Simulation summary

CoAuCu in P3m1, +3% biaxial strain in the (11-20) plane
functional: HSE06
lowest optical-branch frequency at the BZ center (negative for an imaginary mode): -26.80 cm-1

hexagonal CaTe in P63/mmc, No. 194
functional: r²SCAN
computed min. direct gap: 2.374 eV

Rb2Ra2SO2 in C2/m
functional: r2SCAN+D4
volume: 32.1 A^3/atom

tetragonal FrInO2 in I-42d, No. 122
functional: PBEsol
volume: 21.3 A^3/atom

monoclinic Sc2InAlN4 in P2/m, No. 10
functional: WC
remark: doubtful: it includes the strain energy of another functional's geometry
ΔEf: -1.47 eV/atom

GaAl2B2N5 in Cm, +1.8% shear strain between [001] and [010]
functional: r2SCAN+D3(BJ)-ATM
strain energy: 1.536 meV/atom
shear component of the stress tensor: 3.177 GPa

tetragonal Y3PdAg2 in P4/mmm, No. 123
functional: PBEsol
remark: without LO-TO splitting
top zone-centre optical mode: 165 cm-1

rhombohedral ordered AlAs0.2Sb0.8 in R3m, No. 160, +3% uniaxial strain along [1-100]
functional: DD-r2SCANH+SOC
computed min. direct gap: 0.918 eV